First-principles data

AM05 predicts that TaRuPt4 (F-43m) (remark: doubtful: it includes the strain energy of another functional's geometry) has a formation enthalpy of 0.01 eV/atom. PBE0 gives MgZnSe2 (P3m1) (at 1.5 GPa) a computed direct band gap of 3.457 eV. GGA-PBEsol gives ReAlSn (I4mm) a softest optical mode frequency at q = 0 (negative if unstable) of 152.8 cm-1, an isotropic average of the lattice thermal conductivity tensor at 300 K of 17.38 W/m·K, a lattice thermal conductivity κ<sub>⊥</sub> (normal to c) at 300 K of 17.85 W/m·K, a c-axis lattice thermal conductivity at 300 K of 16.44 W/m·K and a direction-averaged lattice contribution to the thermal conductivity at 300 K with every element isotopically pure of 18.10 W/m·K. HSE06 gives SrSe<sub>3</sub> (Pc) a formation enthalpy of -1.09 eV/atom.